Computed values

Formula & Case & Functional & Energy of the S = 1 state relative to the S = 0 state [kJ/mol] \\
\hline
gaseous Zr(C17H29)(C7H7) (C17H29 has SMILES CC(C)(C)c1cc(C(C)(C)C)[c-](C(C)(C)C)c1, C7H7 has SMILES C1=CC=C[CH-]C=C1) & from the crystal structure (P21/c, Z = 4, primitive cell) & r²SCAN on an unrelaxed geometry taken from a crystal & 177 \\